DFT results

| Formula | Case | Method | Remark | Mean of 32 per-site averages of the initial-state O 1s XPS binding energy shift for non-hydroxyl oxygen within 4 Å of the defect, with respect to the same atoms in its absence [eV] | Initial-state O 1s BE shift (avg. over non-OH O within 4 Å of the defect vs. same atoms without it, min. of 32 sites) [eV] | O 1s core-level shift ΔE$_{B}$ in the initial-state approximation, averaged over O within 4 Å of the defect excluding hydroxyl groups and referenced to those atoms without the defect (highest value among 32 sites) [eV] |
|---|---|---|---|---|---|---|
| amorphous In-Zn oxide (In:Zn = 2:1) | interstitial H (charge +1) | r²SCAN | not checked against measurements; a learned potential made the glass; without the cell's charged background, about 0.2 eV higher per unit of positive charge; with the core hole its sign may differ; some sites aren't minima in HSE06; some sites include a lasting rearrangement of the glass | 0.06 | -0.10 | 0.16 |